{"formula": "(0001) Pt₂In₃ surface", "sg": "P3̄m1", "xc": "learned potential, on a structure that it relaxed and DFT didn't", "adsorption energy of COOH by a learned potential, which relaxed the structure [eV]": -0.65, "adsorption energy of HCOO by a learned potential, which relaxed the structure [eV]": -0.79, "adsorption energy of COOH less that of HCOO by a learned potential, which relaxed the structure [eV]": 0.14}
{"formula": "(0001) PtInSi surface", "sg": "R3̄m", "xc": "PET-MAD, on a structure that it relaxed and DFT didn't", "adsorption energy of COOH by a learned potential, which relaxed the structure [eV]": -0.62, "adsorption energy of HCOO by a learned potential, which relaxed the structure [eV]": -1.80, "adsorption energy of COOH less that of HCOO by a learned potential, which relaxed the structure [eV]": 1.19}